Computed values

compound  space group  system  theory  remark  result
aluminum selenide  Cm  -  HSE06  -  hole conductivity effective mass (directional harmonic mean) 0.867 m₀
BaIr2Sn2  Fddd  -  PBEsol  without LO-TO splitting  ω_max(Γ) 231 cm^-1
Mn2FeAs  F-43m  (110) surface, thickness t = 4.0 Å  LDA  -  E_vac − EF 3.71 eV
BiTeO4  Cc  neutral Te-site vacancy (3-fold site), 24-atom supercell, referenced to the pure elements  HSE06  doubtful: it includes the strain energy of another functional's geometry  formation energy E_f 6.42 eV
La2Pd2Ge  P4/mbm  -  PBEsol  without LO-TO splitting  ω_max(Γ) 170 cm^-1
NbMnFeAl  F-43m  vanadium-for-Nb substitution, substituted fraction x = 1/8  MACE-MPA-0 (machine-learned potential)  -  energy of substitution 0.02 eV
Sc3RuGa3Ge2  P31m  W-for-Sc substitution, substituted fraction x = 1/9  r2SCAN  -  cell parameter a 6.658 Å; c-axis length 4.031 Å; doped-site bond distance d_avg, averaged over the 15 nearest neighbours 3.081 Å; lattice volume change on a per-atom basis -1.532 %
CaZnP  C2/m  (001) surface, thickness t = 12.5 Å  HSE06  -  computed energy band gap 1.27 eV
SrIr2B2  Fddd  C-for-B substitution, substituted fraction x = 1/12  v2-sregTM  -  density of states N(E) averaged over approximately EF ± 0.4 eV 0.206 states/eV per atom
TaWMo3  I4mm  Zr-for-W substitution, substituted fraction x = 1/5  r²SCAN+SOC  -  energy of substitution 0.08 eV
CsAu2P  Cmcm  (010) surface, thickness t = 21.6 Å  PBEsol  -  surface energy 0.16 J/m2
Fe3Al2B2  Cmmm  -  PBEsol  -  compression modulus 204 GPa
SrBi2O4  C2/m  Ru-for-Bi substitution (site 2 of 2), substituted fraction x = 1/8  LDA  -  total spin moment per cell 0.999 μB; highest spin moment of any atom 0.682 μB
Ba4ZnAl  P4/mmm  neutral Ba interstitial, 24-atom cell, from the pure elements  PBEsol  doubtful: a label or description may not fit the structure that was computed  formation energy E_f 1.27 eV
ZrPd4Al3  R-3m  (10-10) surface, 6.3 Å film  HSEsol  doubtful: it includes the strain energy of another functional's geometry  surface energy 1.82 J/m2
Hf2ZrIrN  Cmcm  -  PET-OMat-S (machine-learned potential)  -  compression modulus 174 GPa
CuAu-type copper indium sulfide  -  Si-for-S substitution, substituted fraction x = 1/16  TM  -  computed energy of the lowest unoccupied state relative to the highest occupied state 0.000 eV
ScMnSi  P4/nmm  -  r2SCAN  -  magnetic moment 0.81 μB/atom
ZrSn4S7Se3  P3m1  neutral antisite Se on the Sn sublattice (site 1 of 4), 45-site supercell  LDA  -  computed maximum gap around the Fermi energy 0.475 eV; computed energy of the lowest unoccupied state relative to the highest occupied state 0.475 eV
Hf4TiN5  I4/m  (110) surface, thickness t = 14.9 Å  HSE06  -  density of states N(E) averaged over approximately EF ± 0.2 eV 0.324 states/eV per atom
Ge5Si  P21/m  -  HSE06  -  computed energy band gap 0.84 eV
HfZrSiGeO8  I-4m2  -  PBEsol  -  polycrystalline transverse sound velocity 3.955 km s⁻¹; θD from the mean sound velocity 588.1 K
RuRh4Pt7  P-3m1  Pd-for-Rh substitution (site 1 of 2), dopant: Pd, 6.25%  PBEsol  -  density of states N(E) averaged over approximately EF ± 0.4 eV 1.501 states/eV per atom
MgZr2ScRu2  I4mm  -  PET-MAD-S 1.6 (machine-learned potential)  -  volume per atom 19.0 A^3/atom